Q: What does OFR2 give for Hf2Cu3Ga (R-3m) (remark: doubtful: it includes the strain energy of another functional's geometry)?
A: The formation energy is -0.24 eV/atom.

Q: What does PBEsol+D3(BJ) give for Ga3Al3B2As8 (R3m, no. 160) (remark: doubtful: it includes the strain energy of another functional's geometry)?
A: The formation energy is -0.09 eV/atom.

Task: estimate the LDA+SOC result for Pd3Al (I4/mcm).
Answer: formation energy -0.67 eV/atom

Task: estimate the DFT (r2SCAN) result for V4InC2As (P-6m2, no. 187).
Answer: formation energy -0.56 eV/atom

Task: estimate the hybrid DFT (HSE06) result for SrCaHf2O6 (Imm2, no. 44) (remark: doubtful: two programs disagree under PBEsol).
Answer: formation energy -3.44 eV/atom

Q: What does DFT (PBEsol) give for GaAl3AsSb3 (R3m, no. 160)?
A: The formation energy is -0.17 eV/atom.

Task: estimate the DFT (r2SCAN) result for RbAgC2 (P4/mmm, no. 123).
Answer: formation energy 0.27 eV/atom

Task: estimate the RPA@r2SCAN result for NaZnP (P-6m2, no. 187).
Answer: formation energy -0.51 eV/atom

Q: What does DFT (r2SCAN) give for Hg2ZnCd3Se6 (P1)?
A: The formation energy is -0.60 eV/atom.

Task: estimate the DFT (LDA) result for SbAsO4 (I41/a) (remark: doubtful: it includes the strain energy of another functional's geometry).
Answer: formation energy -1.46 eV/atom

Task: estimate the PET-OMat-S (machine-learned potential) result for Sr2Pd2Au2SiGe3 (C2, no. 5).
Answer: formation energy -0.60 eV/atom

Q: What does MACE-MPA-0 (machine-learned potential) give for YCu6Sb (P4/mmm, no. 123)?
A: The formation energy is 0.07 eV/atom.

Task: estimate the rVV10 result for Sn3SeS5 (P3m1, no. 156).
Answer: formation energy -0.46 eV/atom

Task: estimate the r2SCAN+rVV10 result for Cu3InAl2 (P4/mmm, no. 123).
Answer: formation energy -0.06 eV/atom

Q: What does r2SCAN+SOC give for BaZn2InSn (I-4m2, no. 119)?
A: The formation energy is -0.43 eV/atom.

Task: estimate the PET-OMAD-S (machine-learned potential) result for W5NbRh2 (P-4m2, no. 115).
Answer: formation energy 0.01 eV/atom